crystal, space group, functional, modulus of elasticity in shear [GPa], Young's modulus [GPa]
monoclinic Bi1 F6 Na1 Rb2, P2_1/c, r²SCAN, 15, 39
monoclinic C6 Hf5 Ta1, C2/m, r²SCAN, 211, 498